First-principles data

crystal  symmetry  theory  remark  energy of formation [eV per atom]
AgLi<sub>3</sub>H<sub>4</sub>S<sub>4</sub>  No. 3  PET-OMat-S (machine-learned potential)  -  -0.63
VAlO<sub>4</sub>  No. 227  MS2  doubtful: it includes the strain energy of another functional's geometry  -2.44